First-principles data

interstitial nitrogen beneath the stepped Rh(211) surface, weakest-bound N at 5.6 atoms/nm² (4/cell), most stable subsurface site at depth ≤ 2.15 Å, others still adsorbed; RPBE on rescaled rev-vdW-DF2 geometries (remark: the same calculation in rev-vdW-DF2 missed its lab check on pure metals; reference state: metastable, as a structure with two adatoms bonded lies lower); energy referenced to nitrogen adsorbed on the surface: 0.73 eV
interstitial N in the subsurface of Si-terminated ZrSi2(021), axes c < a < b, the most weakly bound atom of an adsorbed layer of 9.8 N atoms/nm² (6 per cell), with the others left on the surface, most stable site up to 2.58 Å deep; RPBE on rescaled rev-vdW-DF2 geometries (remark: the same calculation in rev-vdW-DF2 missed its lab check on pure metals; the layer reconstructs the surface, and other reconstructions may be lower; metastable, as a structure with one of the layer's atoms under the surface lies lower); energy referenced to nitrogen adsorbed on the surface: 0.24 eV
N incorporated interstitially just under the mixed Al–Ni termination of NiAl(110), weakest-bound N at 5.7 atoms/nm² (4/cell), most stable subsurface site at depth ≤ 2.15 Å, others still adsorbed; rev-vdW-DF2 (remark: this method missed its lab check on pure metals); energy referenced to nitrogen adsorbed on the surface: 0.38 eV
N absorbed interstitially just under the (110) surface of W, N adlayer at 10.5 at./nm² (6 at./cell), most weakly held atom buried at its energetically preferred site 2.15–4.3 Å down, rest of the layer still on the surface; r²SCAN+rVV10 on rescaled rev-vdW-DF2 geometries (remark: the same calculation in rev-vdW-DF2 missed its lab check on pure metals); energy referenced to nitrogen adsorbed on the surface: 1.55 eV